TaPtCuAl in F-43m
functional: EAM (force field)
volume: 15.5 Å³/atom

RbAlSi in P6_3/mmc
functional: hybrid DFT (HSE06)
calculated smallest direct gap: 1.068 eV

MgZnO2 in R3m, -1% biaxial strain parallel to (0001)
functional: DFT (LDA)
calculated band gap: 1.77 eV
experiment: Mg0.5Zn0.5O (alloy): band gap = 4.5 eV (film)

Ni6Ge2Si in P-62m
functional: DFT-PBEsol
phonon-limited resistivity at 300 K: 16.6 μΩ cm

BaSiCl6 in Fm-3m
functional: DFT (r2SCAN)
static permittivity: 7.1

Sc2B2AlN5 in R3m
functional: DFT (r2SCAN)
calculated smallest direct gap: 1.844 eV

Na2LaScSeS3 in Pm, +2% biaxial strain in the (010) plane
functional: r2SCAN+rVV10
volume: 23.9 Å³/atom

rhombohedral BaTiO3, -2.4% [1-100] uniaxial strain
functional: PET-OMat-S+D3(BJ) (machine-learned potential)
energy relative to the unstrained cell: 4.704 meV/atom
uniaxial stress, positive in tension: -5.330 GPa